Simulation summary

Crystal & Symmetry & Case & Theory & Remark & Result & measured \\
\hline
Ge2Sn & P-3m1 & (11-20) surface, 8.4 Å film, hydrogen-capped & DFT (r2SCAN) & doubtful: it includes the strain energy of another functional's geometry & surface energy relative to the bulk and H2 molecules 0.362 J/m² & - \\
Ni & - & - & DFT-PBEsol & - & density of states within about 0.4 eV of the Fermi level 1.506 states/eV per atom; spin polarisation near the Fermi level -66.73 %; largest spin moment on one atom 0.644 μB & ordered moment = 0.6 μB (fcc, for Ni, 0 K, neutron diffraction) \\
LiPt & - & (11-20) film, about 8 Å thick, with Ag for the outermost Li & DFT-PBEsol & - & work function 4.70 eV & - \\
TeZn & - & - & rev-vdW-DF2 & - & calculated band gap 0.94 eV & band gap = 2.26 eV (298 K) \\
BaNCSI & P21/m & - & optB88-vdW & - & volume 26.8 Å³ per atom & - \\
Co2Ta & R-3m & neutral tantalum vacancy (V_Ta), biaxial ε_∥ = +1% on (111), 24 atoms/cell & DFT (r2SCAN) & - & density of states within about 0.4 eV of the Fermi level 1.056 states/eV per atom; spin polarisation near the Fermi level -14.53 %; net spin moment of the cell 23.39 μB; largest spin moment on one atom 1.701 μB & - \\
HfTiSbP & P63mc & (11-20) surface, 7.5 Å film & DFT-PBE & - & surface energy 1.49 J/m² & - \\
Hf3TiC2N2 & P4mm & - & PW91 & - & density of states within about 0.4 eV of the Fermi level 0.241 states/eV per atom & - \\
Bi3S3SbTe3 & Pm & 2D form, 2-layer & PBE+D3(BJ) & doubtful & electron affinity 4.97 eV & - \\
ClNTi2 & P-6m2 & (11-20) surface, 6.0 Å thick film & DFT (LDA) & - & density of states within about 0.2 eV of the Fermi level 0.896 states/eV per atom & - \\
zinc-blende CHf & - & - & DFT-PBEsol & - & calculated smallest direct gap 0.214 eV & - \\
FeNbSb & F-43m & (110) surface, 8.3 Å thick film & DFT (r2SCAN) & - & work function 4.16 eV & - \\
K2Sn2AsSb & P3m1 & (11-20) surface, 4.3 Å film & PBE0@PBE & - & calculated smallest direct gap 1.866 eV & - \\
ordered Hf0.5Zr0.5Al3 & Cmcm & - & DFT (r2SCAN) & - & volume 17.0 Å³ per atom & - \\
AsGaInSb & R3m & (11-20) surface, 4.3 Å thick film & DFT-PBEsol & - & ionization energy 5.06 eV & - \\
AlSc2Zn & Fm-3m & - & DFT-PBEsol & - & calculated band gap 0.00 eV & - \\